r2SCAN predicts that NiRhPtGe (Fmmm) has an E<sub>form</sub> of -0.3 eV atom⁻¹. r2SCAN+rVV10 gives CsPbF<sub>3</sub> (R-3c) an E<sub>form</sub> of -2.7 eV atom⁻¹. r2SCAN+rVV10 predicts that Co<sub>5</sub>Ru<sub>3</sub>P<sub>4</sub> (Pm) has an E<sub>form</sub> of -0.5 eV atom⁻¹. r2SCAN gives Ba<sub>2</sub>Cu<sub>8</sub>S<sub>7</sub> (I-4m2) an E<sub>form</sub> of -0.8 eV atom⁻¹. r2SCAN predicts that Li2TaAs2 (P-3m1) has an E<sub>form</sub> of -0.6 eV atom⁻¹. PBE gives Ba2SmBiO6 (C2/m) an E<sub>form</sub> of -2.4 eV atom⁻¹. r2SCAN+rVV10 gives Ge<sub>4</sub>AsTe<sub>5</sub> (C2/m) an E<sub>form</sub> of 0.0 eV atom⁻¹. r2SCAN+rVV10 predicts that Li<sub>2</sub>BaEuSb<sub>2</sub> (P-3m1) has an E<sub>form</sub> of -1.1 eV atom⁻¹. r2SCAN gives Co2FeTiS4 (Cm) an E<sub>form</sub> of -0.7 eV atom⁻¹. r2SCAN predicts that ThRuI (P-3m1) has an E<sub>form</sub> of -0.9 eV atom⁻¹. r2SCAN predicts that TiRePdAl (F-43m) has an E<sub>form</sub> of -0.6 eV atom⁻¹. r2SCAN gives Zn2C (Pn-3m) an E<sub>form</sub> of 0.6 eV atom⁻¹. HSE06 predicts that β1-K₂ThF₆ has an E<sub>form</sub> of -3.8 eV atom⁻¹. r2SCAN gives Y<sub>2</sub>Ni<sub>9</sub>Ga (Cmmm) an E<sub>form</sub> of -0.4 eV atom⁻¹. r2SCAN predicts that Li6Ca3(BO3)4 (P312) has an E<sub>form</sub> of -2.6 eV atom⁻¹. r2SCAN predicts that Pd<sub>6</sub>In<sub>2</sub>B (P-3m1) has an E<sub>form</sub> of -0.5 eV atom⁻¹. r2SCAN+rVV10 gives KAgZnS2 (Cmme) an E<sub>form</sub> of -0.9 eV atom⁻¹. r2SCAN gives Ra<sub>2</sub>LuNbO<sub>6</sub> (R-3m) an E<sub>form</sub> of -3.3 eV atom⁻¹. r2SCAN gives NaAgCO3 (C2/m) an E<sub>form</sub> of -1.4 eV atom⁻¹. r2SCAN gives Hf<sub>2</sub>IrGe (Pmn2<sub>1</sub>) an E<sub>form</sub> of -0.9 eV atom⁻¹. r2SCAN gives SrBiCo<sub>2</sub>O<sub>6</sub> (P1) an E<sub>form</sub> of -1.6 eV atom⁻¹. PBE predicts that Li<sub>3</sub>CuO<sub>2</sub>(O<sub>2</sub>) (Cmcm) has an E<sub>form</sub> of -1.2 eV atom⁻¹. r2SCAN gives V<sub>3</sub>Mo<sub>2</sub>B<sub>6</sub> (Cmmm) an E<sub>form</sub> of -0.7 eV atom⁻¹. PBE predicts that HgCr<sub>2</sub>S<sub>4</sub> (Fd-3m) has an E<sub>form</sub> of -0.6 eV atom⁻¹.